{"compound": "RbSc4Zr3N8", "space_group": "C2/m, No. 12", "method": "r2SCAN", "density [g/cm^3]": 5.32, "energy relative to competing phases [meV atom⁻¹]": 13, "cohesive energy [eV atom⁻¹]": 6.42, "density of states at the Fermi level [per eV per atom]": 0.11}
{"compound": "BiCu2SbSe2S2", "space_group": "Pmn2_1, No. 31", "method": "r2SCAN+D4", "density [g/cm^3]": 6.24, "energy relative to competing phases [meV atom⁻¹]": 40}
{"compound": "Ag47InS24", "space_group": "P2/m, No. 10", "method": "r2SCANh", "density [g/cm^3]": 6.64}
{"compound": "YIn2O2", "space_group": "R-3m, No. 166", "method": "r2SCAN", "density [g/cm^3]": 5.77, "energy relative to competing phases [meV atom⁻¹]": 109, "cohesive energy [eV atom⁻¹]": 5.06, "density of states at the Fermi level [per eV per atom]": 0.16}
{"compound": "WO3 (tungstic oxide)", "space_group": "P6_3, No. 173", "method": "r2SCAN", "density [g/cm^3]": 6.44, "energy relative to competing phases [meV atom⁻¹]": 11, "cohesive energy [eV atom⁻¹]": 6.43, "experimental value": "WO3 (P21/c): density 7.16 g/cm³, cohesive energy 2439.8 kJ/mol (enthalpy of atomisation at 298.15 K)"}
{"compound": "SrBS2", "space_group": "C2/m, No. 12", "method": "r2SCAN", "density [g/cm^3]": 2.94, "energy relative to competing phases [meV atom⁻¹]": 135, "cohesive energy [eV atom⁻¹]": 4.84}
{"compound": "Cu2VO3", "space_group": "Pccm, No. 49", "method": "r2SCAN+U", "density [g/cm^3]": 4.44}
{"compound": "W2CoIr3", "space_group": "P21/m", "method": "r2SCAN", "density [g/cm^3]": 19.69, "energy relative to competing phases [meV atom⁻¹]": 52, "density of states at the Fermi level [per eV per atom]": 0.48}